Computed values

GaAlAsSb (100) surface in Pmm2, no. 25, 14.6 Å slab
functional: PBEsol
electron affinity: 4.3 eV

SrCa3Al4O10 in P1, no. 1
functional: rigid-ion Morse (force field)
shear modulus (Hill average): 58.82 GPa
Young's modulus (Hill average): 155.8 GPa
highest zone-centre vibration of the computed cell: 820.7 cm⁻¹
Poisson's ratio (Hill average): 0.325
longitudinal speed of sound in a polycrystal: 7.723 km/s
transverse speed of sound in a polycrystal: 3.935 km/s

Ag2CuAl in P4mm, no. 99
functional: r2SCAN
lattice constant a: 2.997 Å
lattice constant c: 6.735 Å
density: 8.405 g/cm³
mean distance to the nearest neighbour: 2.613 Å
shortest distance between two atoms: 2.503 Å

Ti2PtSi2 in P4/mbm
functional: PBEsol
volume: 14 Å³ per atom

FrNaH2 (100) surface in P4/nmm, no. 129, 4.5 Å slab
functional: MS-PBEl
remark: doubtful: it includes the strain energy of another functional's geometry
surface energy: 0.1 J/m²

YSc2ZrSb2 in I4mm
functional: MACE-MPA-0 (machine-learned potential)
shear modulus (Hill average): 38.27 GPa
Young's modulus (Hill average): 97.89 GPa
elastic constant C11: 98.31 GPa
elastic constant C12: 54.77 GPa
elastic constant C13: 54.76 GPa
elastic constant C33: 151.1 GPa

YRuGa5 in P4/mmm, no. 123, Fe_Ru, 1 of 4 replaced
functional: r2SCAN-L
remark: doubtful: it includes the strain energy of another functional's geometry
substitution energy: 0.8 eV

In3GaP2Sb2 (11-20) surface in R3m, no. 160, 8.6 Å slab
functional: PBEsol
computed smallest direct gap: 1.052 eV